Computed values

| Compound | Space group | Case | Method | Remark | Result |
|---|---|---|---|---|---|
| (11$\bar{2}$0) Al2 N1 P1 surface | P3m1 | slab thickness = 8.7 Å | PBE+D3(BJ) | - | E$_{vac}$ − E$_{VBM}$ 5.02 eV |
| alpha-BeSO$_{4}$ | - | - | PBE0 | - | calculated maximum gap around the Fermi energy 9.575 eV; calculated highest occupied to lowest unoccupied eigenvalue gap 9.575 eV |
| (010) Ag1 Hf1 Rb1 Te3 surface | P2$_{1}$/m | slab thickness = 12.5 Å | DFT-PBEsol | - | EA 3.74 eV |
| Be4 Ti1 V1 | F$\bar{4}$3m | neutral missing Ti atom, 24 atoms/cell | DFT-PBEsol | - | average outward relaxation of the first-neighbor shell around the defect -0.009 Å; largest atomic shift in the host crystal 0.161 Å |
| O5 Se2 Zn1 | Pbcn | Cl-on-O substitution (site 1 of 3), 1 out of 20 | MACE-MPA-0 (machine-learned potential) | - | energy of substitution 1.78 eV |
| Pt3 S2 Se4 | P3m1 | neutral missing S atom (site 2 of 2), 36-atom supercell, referenced to the pure elements | DFT-r2SCAN | doubtful: it includes the strain energy of another functional's geometry | formation enthalpy 1.72 eV |
| ReSTe | F-43m | (001) surface, 5.0 Å film | SevenNet-0 (machine-learned potential) | - | surface energy 0.26 J/m2 |
| N2 Si1 Zn1 | R3m | neutral missing N atom (next to 3 Si and 1 Zn), 28-atom supercell, referenced to the pure elements | DFT-PBE | - | formation enthalpy 4.47 eV |
| Al1 Cd1 In1 Te4 | I$\bar{4}$ | - | rSCAN | - | calculated maximum gap around the Fermi energy 1.768 eV; calculated highest occupied to lowest unoccupied eigenvalue gap 1.768 eV |
| (11$\bar{2}$0) Mg1 Te3 Zn2 surface | P3m1 | slab thickness = 8.7 Å | PET-MAD-S 1.6 (machine-learned potential) | - | surface energy 0.34 J/m2 |
| (100) Mo1 Si4 W1 surface | Cmmm | slab thickness = 9.0 Å | optB86b-vdW | - | electron work function 4.47 eV |
| (010) Bi3 Sb1 Se1 Te5 surface | Cm | slab thickness = 8.6 Å | LAK | doubtful: it includes the strain energy of another functional's geometry | surface energy 0.24 J/m2 |
| CuAgBr2 | R3m | (11-20) surface, 8.1 Å film | DFT-PBEsol | - | E$_{vac}$ − E$_{VBM}$ 5.49 eV |
| Al1 Pd1 Y1 | P31m | Li-on-Pd substitution (9-fold site), 1 out of 9 | PET-OMat-S (machine-learned potential) | doubtful: it relaxed to a cell whose proportions differ from the given one's by over 8% | energy of substitution 2.09 eV |
| Mo1 Te2 | - | 2D sheet | DFT-PBE | - | a-axis lattice constant 3.470 Å; unit cell dimension b 6.363 Å; geometric thickness (center to center of the outermost atoms) 4.136 Å |
| C2 Ge1 Si2 Sn1 | P3m1 | neutral H interstitial, 24-atom supercell, referenced to the pure elements | rVV10 | doubtful: it includes the strain energy of another functional's geometry | formation enthalpy 0.55 eV |
| Bi1 Li2 Nb1 O6 | R$\bar{3}$ | - | BLYP | - | electron effective mass 0.71 m₀ |
| Al2 Ga1 Lu1 O6 | Cm | - | DFT-PBE | - | mass density 5.717 g/cm3; mean nearest-neighbour distance 1.841 Å; a-axis lattice constant 12.64 Å; unit cell dimension b 3.143 Å; unit cell dimension c 5.903 Å; lattice angle β of the conventional cell 102.3 deg |
| Ca1 F2 Na2 O1 | P4/mmm | Li-on-Na substitution, 1 out of 8 | PW91 | - | energy of substitution -0.36 eV |
| B1 Ga1 P2 | R3m | neutral missing P atom (next to 3 B and 1 Ga), +1% biaxial strain in the (0001) plane (cubic {111}), 28-atom supercell, referenced to the pure elements | DFT-PBE | - | formation enthalpy 3.16 eV |
| As1 In4 Sb3 | P$\bar{4}$3m | neutral Sb on the As site, 32 atoms/cell | vdW-DF-cx | - | calculated highest occupied to lowest unoccupied eigenvalue gap 0.000 eV |
| C1 Hf3 N5 Zr3 | P2/m | - | DFT-PBE | - | D(E) averaged from about 0.4 eV below to about 0.4 eV above E$_{F}$ 0.284 states/eV per atom |
| TiP-type HfP | P6$_{3}$/mmc | neutral P on the Hf site, Hf-rich case, periodic cell with 32 atoms | DFT (LDA) | doubtful: it includes the strain energy of another functional's geometry | formation enthalpy 6.62 eV |
| (100) T′-La$_{2}$CuO$_{4}$ surface | I4/mmm | slab thickness = 10.0 Å | PBEsol+D3(BJ) | - | calculated band gap 0.00 eV |